DFT results

## InGaZnO4 quenched into the amorphous state at 270 K ps⁻¹, In atom (bonded to 6 O; 3.85 Å from the defect) at an O vacancy holding one H (charge -1; as H on metal; the missing O was bonded to 1 In and 3 Zn; nearest metals In at 1.6 Å, In at 1.8 Å, Zn at 2.0 Å, Zn at 3.6 Å and In at 3.9 Å)
LAK on r²SCAN geometries results
remark: such values missed their lab check, which had only other elements; a learned potential made the glass; metals trap two of the electrons, and in HSE06 such forms are almost never as stable as charge +1; includes a lasting rearrangement of the glass
indium-115 quadrupolar coupling C_Q: 160 MHz